formula, symmetry, functional, result
tetragonal GaIr5Ti4, P4/mmm, DFT (r2SCAN), plasma energy 5.16 eV; rms Fermi velocity ⟨v_F²⟩^(1/2) 4.51 ×10⁵ m/s; λ × ρ0 9.43 ×10⁻¹⁶ Ω m²; minimum unscreened plasma frequency 5.08 eV; maximum Drude plasma frequency 5.31 eV; product of bulk resistivity and mean free path (ρ0λ) along the optimal axis 9.17 ×10⁻¹⁶ Ω m²
VWMo2, P4/mmm, DFT (r2SCAN), V 3d electron count per atom (filled states) 3.8; EF-referenced center of mass of the occupied V 3d partial DOS -1.79 eV; W 5d electron count per atom (filled states) 4.8; EF-referenced center of mass of the occupied W 5d partial DOS -2.85 eV; Mo 4d electron count per atom (filled states) 5.3; EF-referenced center of mass of the occupied Mo 4d partial DOS -2.54 eV